amorphous HfO₂ capacitor with Ti₃AlC(001) electrodes, O atom (bonded to 3 Hf at 2.03 to 2.29 Å; 3.3 Å from the defect's centre; 4.4 Å into the amorphous HfO2 from the electrode's outer plane) at interstitial O (1.8 Å into the amorphous HfO2 from the electrode's outer plane) in a stack
functional: PBEsol ΔSCF on r²SCAN geometries
remark: atoms' shifts narrowly missed their lab check; one small model of the interface; the stack's own moments are left out; the oxide's binding energies are probably too high
O 1s core-electron binding energy (CEBE) from the Fermi level, with one-line calibration to experiment: 531.65 eV

migration of the F atom deeper into Ti at its (0001) surface, F coverage 1.9 × 10¹⁴ cm⁻², on-surface → subsurface (to 2.15 Å depth), lowest-energy site for each
functional: rev-vdW-DF2
remark: not checked against measurements; magnetic, but relaxed without spin
overall energy barrier without zero-point correction: 2.71 eV
ZPE correction to the activation energy: -0.01 eV
ν_0(300 °C): 5e+12 s⁻¹

GaP (F-43m) with Sn on 3.12% of the Ga sites (7.7×10²⁰ cm⁻³), periodic array of neutral dopants, at the undoped r2SCAN lattice, no spin-orbit coupling
functional: HSE06 on r²SCAN geometries
remark: not checked against measurements; the sampled k-points may miss some valleys
Fermi level position above the CBM (pristine host, same electron density, compensating jellium): 0.232 eV

Si(OCH₃)₄ + HBr → SiBr(OCH₃)₃ + CH₃OH TS (protolysis, gas phase), singlet reaction channel
functional: ωB97X-D3(BJ)
breaking silicon–oxygen bond distance: 1.88 Å
Mayer bond order for the Si-O bond being cleaved: 0.68
breaking hydrogen–bromine bond distance: 2.16 Å
Mayer bond order for the H-Br bond being cleaved: 0.13
Si···Br separation in the nascent bond: 2.54 Å
MBO of the forming Si–Br bond: 0.68

WC (P-6m2), Au on W's site
functional: PBEsol on r²SCAN geometries
remark: not checked against measurements
heat of solution of gold (references: bulk Au and bulk W): 5.42 eV

non-crystalline In–Ga–Zn oxide with [In]:[Ga]:[Zn] = 1:3:2, Zn atom (bonded to 4 O; 2.67 Å from the defect) at interstitial H (charge +1; as a hydroxyl; nearest metals Ga at 2.3 Å, Zn at 2.4 Å, Zn at 2.5 Å, Zn at 2.7 Å and Ga at 2.9 Å)
functional: HSE06 on r²SCAN geometries
remark: such values missed their lab check; a learned potential made the glass; includes a lasting rearrangement of the glass
⁶⁷Zn NQCC (C_Q): 32.4 MHz

hydroxylated (001) surface of monoclinic HfO₂ with 7.6 bridging OH groups per nm², F atom (bonded to Hf of the surface; F-surface Hf 1.97 Å) of reacted NF3 (split into NO (with O from the slab, on O) and 3 × F (on Hf)), surface coverage 0.95 nm⁻²
functional: PBEsol ΔSCF on r²SCAN+rVV10 geometries
remark: its lab check passed, but had no case like this; other products may be lower
F 1s core ionization energy (relative to the vacuum level of the surface with no adsorbate, calibrated using one experimental peak): 688.65 eV

a-InGaO (In:Ga = 1:2), O atom (bonded to 2 In and 1 Ga; 3.08 Å from the defect) at an O vacancy holding one H (charge +1; as H on metal; the missing O was bonded to 1 In and 2 Ga; nearest metals Ga at 1.7 Å, In at 2.2 Å, Ga at 2.4 Å, In at 3.2 Å and Ga at 3.6 Å)
functional: LAK on r²SCAN geometries
remark: such values missed their lab check; a learned potential made the glass
NQCC C_Q for ¹⁷O: 4.75 MHz

w-AlN, Mg_Al-Ti_Al associate, charge +1, spin 1/2, about Cs symmetry, nucleus: Mg with 4 N at 1.98 to 2.21 Å, part of the defect, 2.21 Å from the atom with the most spin
functional: PBEsol on HSE06 geometries
magnesium-25 quadrupole coupling constant eQV_zz/h: 14.3 MHz
spin-up minus spin-down electron count in the atom's Voronoi cell: 0.021 electrons

4H-SiC (P63mc), N on C's site next to P on C's site, in its lowest form at each charge
functional: DFT-HSE06
remark: the pair may not be bound; its two charges lie on unlike sites or axes; a charge isn't stable at this strain; not checked against measurements
defect level E(+2/+1) − E_v, (001) biaxial strain of +2%: 2.505 eV

monoclinic ZrO₂, Ga_Zr-Nb_Zr associate, charge-state-specific ground-state geometry
functional: DD-r²SCAN
remark: the pair may not be bound; the supercell may bias an open shell's anisotropy; not checked against measurements
lowest diagonal component of the elastic dipole tensor in its principal axes, for charge state -2 and a Fermi level at the valence band edge (positive if it swells the crystal): -10.1 eV
P_2 (principal elastic dipole components ordered P_1 ≤ P_2 ≤ P_3, positive = expansive), q = -2, E_F = E_VBM: 0.0 eV
highest elastic dipole principal value for the defect with charge -2, Fermi level at the top of the valence band (expansion positive): 5.0 eV

slab model of the orthorhombic Pca21 Hf₀.₅Zr₀.₅O₂ (111) surface (free-standing, 6 cation layers), polar axis c, Hf and Zr in alternating planes, 1×2 cell, with 2 OH⁻ on the positive face and 2 H⁺ on the negative face, doped with 2 La for Hf and 1 O vacancy per 91 Å² cell, dopants in the outermost cation layer at the negative face
functional: r²SCAN+rVV10
remark: not checked against measurements; includes a lasting rearrangement of the host
average bond-vector change from doping in cation layer 1, counting from the positively polarized face: 0.00 Å
average bond-vector change from doping in cation layer 2, counting from the positively polarized face: 0.00 Å
average bond-vector change from doping in cation layer 3, counting from the positively polarized face: 0.01 Å
average bond-vector change from doping in cation layer 4, counting from the positively polarized face: 0.02 Å
average bond-vector change from doping in cation layer 5, counting from the positively polarized face: 0.09 Å
average bond-vector change from doping in cation layer 6, counting from the positively polarized face: 0.42 Å

AlV₂C (P6₃/mmc), Sn_Al
functional: optB86b-vdW on r²SCAN geometries
remark: not checked against measurements
heat of solution of tin (references: bulk Sn and bulk Al): 0.54 eV

bare Pt(111), ordered monolayer of C6H6O (R-OH → RO* + ½ H2, R = phenyl), 5 molecules per nm², 2 per cell
functional: rev-vdW-DF2
remark: this kind of calculation missed its lab check; such changes were mostly too negative
WF shift vs. uncoated substrate: -1.70 eV

Ta₂C (P3̄m1), Pd_Ta, rich limits from the elemental reference phases or the onset of spontaneous vacancy formation, neglecting secondary compound phases
functional: RPBE on r²SCAN geometries
remark: not checked against measurements
dissolution energy of Pd from bulk Pd (Ta-rich): 2.53 eV
dissolution energy of Pd from bulk Pd (C-rich): 1.54 eV

bare rutile-phase SnO₂ (110) substrate, surface O atom (bonded to H and 2 Sn; level with the adsorbate-free surface's top heavy atom) beside reacted HCOOH (split into CHO2 (on Sn) and H (on O)), surface coverage 0.78 nm⁻²
functional: PBEsol ΔSCF on r²SCAN+rVV10 geometries
remark: its lab check passed, but had no case like this; other products may be lower
O 1s core ionization energy (relative to the vacuum level of the surface with no adsorbate, calibrated using one experimental peak): 538.56 eV
ΔE_B(O 1s) relative to the substrate line: 1.73 eV

free-standing rock-salt (Fm-3m) MgO(100) slab with 8 cation layers, 2×2 slab, coverage of 4 HF per 35 Å² on each face
functional: r²SCAN+rVV10
remark: not checked against measurements
longitudinal surface stress along the 5.92 Å edge of the surface cell (negative if compressive): 3.10 N/m
surface stress component perpendicular to the 5.92 Å axis (positive in tension): -0.47 N/m
shear surface stress abs(f_12) (axis 1 along the 5.92 Å lattice vector): 0.00 N/m

diamond cubic Si (Fd3̄m), N_Si-Niᵢ associate, total magnetic moment 1 μB for q = 0 and 0 μB for q = -1
functional: DFT-r2SCAN
remark: such barriers missed their lab check, and real ones can be far lower
nonradiative electron capture barrier in the Marcus approximation, charge state 0 before capture: 0.31 eV
Marcus hole-capture barrier, q = -1: 0.10 eV

the aqueous cleavage of the Si-O bond of SiF-O at a corner of the prism Si6O9, on the edge between its two triangles, whose other corners bear H (a cluster model of SiO2) by water (helped by H3PO4), 3 further explicit waters, etchant at 1 mol/L, associative path
functional: ωB97M-V/C-PCM//B3LYP-D4
remark: this method missed its lab check; the change with temperature is unreliable
log10 of the Eyring rate constant per bond (s⁻¹) at 80 °C and 1 M etchant: 0.6
log10 of the Eyring rate constant per bond (s⁻¹) at 160 °C and 1 M etchant: 0.9

zinc-blende GaP, Sbᵢ, at the energy minimum of the migration path
functional: DFT-r2SCAN
remark: a rival form or path lies close; not checked against measurements
lowest diagonal component of the elastic dipole tensor in its principal axes, for charge state +1 and a Fermi level at the valence band edge (positive if it swells the crystal): 12.1 eV
P_2 (principal elastic dipole components ordered P_1 ≤ P_2 ≤ P_3, positive = expansive), q = +1, E_F = E_VBM: 18.7 eV
highest elastic dipole principal value for the defect with charge +1, Fermi level at the top of the valence band (expansion positive): 30.4 eV

wurtzite GaN (P6₃mc), Cd_Ga-Zn_Ga associate, charge-state-specific ground-state geometry
functional: DFT-HSE06
remark: the pair may not be bound; not checked against measurements
lowest diagonal component of the elastic dipole tensor in its principal axes, for charge state -2 and a Fermi level at the valence band edge (positive if it swells the crystal): 12.5 eV
P_2 (principal elastic dipole components ordered P_1 ≤ P_2 ≤ P_3, positive = expansive), q = -2, E_F = E_VBM: 12.7 eV
highest elastic dipole principal value for the defect with charge -2, Fermi level at the top of the valence band (expansion positive): 16.4 eV

a Ge vacancy near the interface of SiO2 on Si0.5Ge0.5(001) strained to Si, 9.0 Å into the Si0.5Ge0.5 from interface 2, at a site bonded to 2 Ge + 2 Si
functional: DFT-HSE06
remark: one site in one model; this method missed its lab check
isotropic part of the 29Si hyperfine tensor at the atom with the largest spin, charge state -1: -438.4 MHz

amorphous In-Zn oxide (In:Zn = 1:5), Zn atom (bonded to 4 O at 1.89 to 2.06 Å), defect-free, quenched sample 4
functional: LAK on r²SCAN geometries
remark: such values missed their lab check; a learned potential made the glass
⁶⁷Zn NQCC (C_Q): 31.9 MHz

perovskite SrZrO3 with 1 Ga for Zr and 1 interstitial H in 8 formula units, lowest arrangement found, stress-free, space group P1, pseudocubic axes a ≤ b ≤ c, single domain at 0 K and fixed strain
functional: DFT (LDA)
remark: not checked against measurements; the cell is polar, so this may be a frozen ferroelectric's response
c-axis relative permittivity between −1 and +1 MV/cm: 35.1
electric polarisation induced by a 1 MV/cm field in the less polarisable sense of the c axis: 3.00 μC/cm2
capacitive energy density on charging to 1 MV/cm along +c or −c, whichever is dielectrically stiffer: 1.50 J/cm³
P_ind (1 MV/cm, c axis, softer polarity): 3.04 μC/cm2
volumetric energy density stored on charging to 1 MV/cm along c with the softer bias polarity: 1.53 J/cm³

CoSi2 (Fm-3m), Fe migration by the vacancy mechanism, on Co's site, paired with a vacancy of Co, rich limits set by the pure elements or spontaneous vacancies, ignoring other compounds
functional: RPBE on r²SCAN geometries
remark: the same calculation in r2SCAN missed its lab check; an upper bound; a lower path may be missing; diffusion in real samples may be far faster
activation energy of diffusion with equilibrium vacancies, Co-rich: 4.06 eV
activation energy of diffusion with equilibrium vacancies, Si-rich: 2.82 eV

non-crystalline In–Ga–Zn oxide with [In]:[Ga]:[Zn] = 4:1:1, O atom (bonded to 2 In and 1 Ga; 3.18 Å from the defect) at interstitial H (charge -1; as H on metal; nearest metals In at 1.8 Å, In at 3.1 Å, In at 3.4 Å, In at 3.5 Å and In at 3.5 Å)
functional: HSE06 on r²SCAN geometries
remark: such values missed their lab check; a learned potential made the glass; usually not the lowest form at this charge; the sign means little, as η is near 1
NQCC C_Q for ¹⁷O: 2.41 MHz

metal-insulator-metal stack (amorphous HfO₂, TaN(001) electrodes, O excess of 4.8 atoms/nm²), interstitial H (1.8 Å into the amorphous HfO2 from the electrode's outer plane; nearest its centre are H at 0.0 Å, Ta at 1.8 Å and Hf at 2.0 Å) in a stack
functional: PBEsol on r²SCAN geometries
remark: atoms' shifts narrowly missed their lab check; one small model of the interface; the stack has a lower, rebuilt form
initial-state Ta 4f BE with the defect minus that without it, for one atom 1.8 Å from the defect center: -0.18 eV
initial-state Hf 4f BE with the defect minus that without it, for one atom 2.0 Å from the defect center: -0.09 eV
initial-state O 1s BE with the defect minus that without it, for one atom 2.1 Å from the defect center: -0.26 eV
initial-state O 1s BE with the defect minus that without it, for one atom 2.2 Å from the defect center: -0.32 eV
initial-state O 1s BE with the defect minus that without it, for one atom 2.3 Å from the defect center: -0.14 eV
initial-state N 1s BE with the defect minus that without it, for one atom 2.4 Å from the defect center: 0.03 eV

ordered AlSb₀.₅As₀.₅ (P4̄m2), Nᵢ, chemically ordered alloy
functional: DD-RSH-CAM
remark: a lower state may be missing; spin-orbit coupling matters here, and is left out; this method missed its lab check
trap level E_t − E_v (+1/0): 0.41 eV
trap depth E_c − E_t (+1/0): 1.01 eV
trap level E_t − E_v (0/-2): 0.98 eV
trap depth E_c − E_t (0/-2): 0.45 eV
trap level E_t − E_v (-2/-3): 1.05 eV
trap depth E_c − E_t (-2/-3): 0.37 eV

InF₃(011̄2) facet, ligand transfer F* + AlCl(CH3)2 → Cl* + AlF(CH3)2, which hands Cl to a top In atom (originally bonded to 6 F; already with 2 Cl in place of as many F), in-plane supercell area: 1.17 nm2
functional: rev-vdW-DF2//r²SCAN+rVV10
remark: not checked against measurements
adsorption energy of the unreacted molecule (negative = exothermic): -2.02 eV

interstitial Ti in a-SiN:H with 20 at.% H, E_F at midgap
functional: HSE06 on r²SCAN geometries
remark: not checked against measurements; the glass is a bond-switching model; no lower charge was tried
equilibrium charge state: 1 e

non-crystalline In–Ga–Zn oxide with [In]:[Ga]:[Zn] = 5:1:3, H atom (neighbours Zn at 1.66 Å (which has 3 O), Zn at 1.77 Å (4 O); nearest O at 2.76 and 2.82 Å) at an O vacancy holding one H (charge -1; as H on metal; the missing O was bonded to 2 In and 2 Zn; nearest metals Zn at 1.7 Å, Zn at 2.0 Å, In at 2.3 Å, In at 2.4 Å and Ga at 3.5 Å)
functional: DFT-r2SCAN
remark: such values missed their lab check, which had only other elements; a learned potential made the glass; it may ionize in a larger cell; metals trap two of the electrons, and in HSE06 such forms are almost never as stable as charge +1
C_Q(²H): 0.060 MHz
quadrupolar asymmetry parameter η_Q: 0.35

non-crystalline In–Ga–Zn oxide with [In]:[Ga]:[Zn] = 2:3:1, O atom (bonded to 1 In, 1 Ga and 1 Zn at 1.94 to 2.15 Å), pristine, quenched model 5
functional: r²SCAN with semicore states
remark: such values missed their lab check; a learned potential made the glass
NQCC C_Q for ¹⁷O: 4.08 MHz